DFT results

According to PBE, Mg3CdZn2O6 [Cm] (under biaxial strain of -1% in the (001) plane) has a cell volume per atom of 12.9 Å^3/atom.
According to r2SCAN+D3(BJ), aluminium monoselenide (AlSe) [C2/m] (remark: doubtful) has a cell volume per atom of 26.2 Å^3/atom.